Q: What does r2SCAN+rVV10 give for antipolar orthorhombic (Pbca) HfO2 with Se on 3.12% of the anion sites (fully relaxed Hf32O62Se2 supercell)?
A: The effective number of nearest neighbors of Hf is 6.6, the average length of bonds to Hf is 2.141 Å, the effective number of nearest neighbors of O is 3.4, the average length of bonds to O is 2.138 Å, the effective number of nearest neighbors of Se is 3.8 and the average length of bonds to Se is 2.571 Å.

Task: estimate the r2SCAN+rVV10 result for antipolar orthorhombic (Pbca) HfO2 with N on 3.12% of the anion sites and H on 3.12% of the anion sites (fully relaxed Hf32O60N2H2 supercell).
Answer: effective number of nearest neighbors of Hf 6.8, average length of bonds to Hf 2.134 Å, effective number of nearest neighbors of O 3.5, average length of bonds to O 2.132 Å, effective number of nearest neighbors of N 4.0 and average length of bonds to N 2.112 Å

Q: What does r2SCAN+rVV10 give for perovskite SrHfO3 with 1 Zn for Hf and 1 O vacancy in 8 formula units (lowest arrangement found, stress-free, space group P1) (remark: not checked against measurements)?
A: The effective number of neighbours coordinating hafnium is 5.8, the largest hafnium shift from the ideal position is 0.17 Å, the mean Zn–X distance (X = bonded atom) is 2.047 Å, the d_min of Zn bonds is 2.003 Å, the effective number of neighbours coordinating zinc is 5 and the largest zinc shift from the ideal position is 0.08 Å.